Simulation summary

Calculations on the (101) surface of AuAlS2 (P42/m) (12.5 Å film) with mTASK yield an IP of 6.52 eV.

Calculations on a freestanding sheet of monoclinic gold monoiodide (C2/m) (1-layer slab) with MS0 yield an IP of 5.01 eV.

With LDA, we obtain for hexagonal lithium sulphide(11-20) (P63/mmc) (film 3.9 angstroms in thickness) an IP of 4.89 eV.

With HSE06, we obtain for a slab cut parallel to the (11-20) plane of Ga3AlPSb3 (about 8 Å thick, orientation given in the ordered crystal's axes, with arsenic in place of the outermost antimony) an IP of 5.49 eV.

With PBEsol, we obtain for monoclinic Ba2MgAl2As4(010) (C2/m) (film 8.1 angstroms in thickness) an IP of 3.28 eV.

Calculations on orthorhombic CdSnHg2Se4(010) (Pmn21) (film 15.0 angstroms in thickness) with HSE12s (remark: doubtful: the k-mesh, or the interpolation on it, may be too coarse) yield an IP of 4.91 eV.

With r2SCAN+rVV10, we obtain for the (101) surface of Tl2MnCl2Br4 (I4/mmm) (11.4 Å film) an IP of 6.83 eV.

Calculations on a (001) film of ZrO2 (about 8 Å thick) with SCAN yield an IP of 7.46 eV.

Calculations on the (100) surface of Li5CuO4 (P-1) (13.2 Å film) with r2SCAN-L yield an IP of 4.34 eV.

Calculations on the (110) surface of monoclinic AlNbO4 (C2/m) (10.7 Å film) with rVV10 yield an IP of 7.14 eV.

Calculations on a freestanding sheet of rhombohedral InGeTe (R-3m) (1-layer slab) with HSE12 yield an IP of 5.63 eV.

Calculations on a sheet of HfSSe (C2/c) (2 layers) with LDA yield an IP of 6.05 eV.